{"compound": "Cd2 O7 V2", "space_group": "#12", "method": "r²SCAN", "calculated smallest direct gap [eV]": 3.079}